First-principles data

r2SCAN with HSE06 band edges gives a N-site vacancy (VN) in Al7BN8 (space group Cm) (position 2a, x/a = 0.42, y/b = 0, z/c = 0.67) a no-phonon line energy for electron trapping by the defect in charge state +2 of 3.87 eV, a reorganization energy for electron capture by the q = +2 defect of 1.12 eV, a mean phonon energy of the q → q − 1 electron-capture transition with q = +2 of 66 meV, a lower limit on the Huang–Rhys factor for electron capture by a center of charge +2 of 16.9, a classical barrier for nonradiative electron capture in the +2 charge state of 1.69 eV and an E_em (radiative e⁻ capture, initial charge +2) of 2.75 eV.

r2SCAN+rVV10 with HSE06 band edges predicts that Zr incorporated on the Sc sublattice (ZrSc) in ScSbSe3 (space group P21/m) has a number of unpaired electrons per defect of charge +1 of 0.00, a number of unpaired electrons per defect of charge 0 of 1, a number of unpaired electrons per defect of charge -1 of 0.00 and a number of unpaired electrons per defect of charge -2 of 1.